DFT results

We ran DFT (r2SCAN) on BiInF6 [R-3] and found that its static dielectric constant is 8.